LaY3Hf2Zr2O14 in C2/m was studied in DFT-HSE06 (remark: doubtful: it includes the strain energy of another functional's geometry), where its energy of mixing from LaY3Hf4O14 and LaY3Zr4O14 in the R-3m structure equals -0.070 meV/atom.
LaY3HfZr3O14 in R-3m was studied in DFT-HSE06 (remark: doubtful: it includes the strain energy of another functional's geometry), where its energy of mixing from LaY3Hf4O14 and LaY3Zr4O14 in the R-3m structure equals -0.274 meV/atom.